Calculated properties

| Formula | System | Functional | Remark | Impurity segregation energy at its preferred segregation site, relative to its preferred site in bulk ruthenium (negative if bound) [eV] |
|---|---|---|---|---|
| Mn at the (10-11)[1-210] symmetric tilt boundary in hexagonal close-packed Ru | areal solute density 1.52 atoms/nm² | RPBE | the same calculation in r2SCAN missed its lab check | -0.25 |